Sr5GeP2 (Cmcm), no spin / DFT-r2SCAN / formation energy per atom: -1.00 eV/atom
Lu$_{2}$MoO$_{5}$ (lutetium molybdenum oxide) (I4/m) / DFT-r2SCAN / maximum on-site magnetic moment: 0.32 μ_B / spontaneous magnetization: 0.00 T / energy of the lowest non-ferromagnetic order relative to the ferromagnetic state: -27.1 meV per magnetic atom
Ga2 O1 Ru1 S2 (P1) / r²SCAN+rVV10 / atomic volume: 17.9 A^3/atom
SrNi$_{2}$C$_{2}$ (strontium nickel carbide) (Cmmm) / DFT-r2SCAN / formation energy per atom: 0.02 eV/atom
Pd$_{5}$Ag$_{2}$Si$_{3}$ (palladium silver silicide) (Pnma) / DFT-r2SCAN / atomic volume: 15.1 A^3/atom
Mn$_{3}$WO$_{6}$ (manganese tungsten oxide) (R$\bar{3}$) / r²SCAN+U / bulk modulus: 138 GPa
tetragonal scheelite BiVO$_{4}$ / DFT-r2SCAN / mass per unit volume: 7.06 g cm⁻³ / energy relative to the most stable decomposition products: -61 meV per atom / cohesive energy (E$_{coh}$): 5.17 eV/atom [measured: BiVO4 (pucherite, Pbcn): density 6.63 g/cm³ (calculated from unit cell, X-ray)]
Na2Mn(SO4)2·2H2O (P21/c) / r²SCAN+U / mass per unit volume: 2.77 g cm⁻³ / energy relative to the most stable decomposition products: -3 meV per atom [measured: density 2.752 g/cm³ (X-ray density)]
B1 Na3 O3 (P2$_{1}$/c) / DFT-HSE06 / calculated E$_{g}$ (direct): 4.92 eV
Ga5As4P (C2221) / r²SCAN+rVV10 / mass per unit volume: 5.13 g cm⁻³ / energy relative to the most stable decomposition products: 4 meV per atom / cohesive energy (E$_{coh}$): 3.55 eV/atom
SrCa$_{2}$BiN$_{3}$ (strontium calcium bismuth nitride) (P2$_{1}$/m) / DFT-r2SCAN / formation energy per atom: -0.83 eV/atom
Sr$_{2}$Cu$_{2}$IrO$_{5}$ (strontium copper iridium oxide) (I4/mmm) / DFT-r2SCAN / mass per unit volume: 7.46 g cm⁻³ / energy relative to the most stable decomposition products: 81 meV per atom / cohesive energy (E$_{coh}$): 4.90 eV/atom / total density of states (TDOS) at E$_{F}$: 0.28 per eV per atom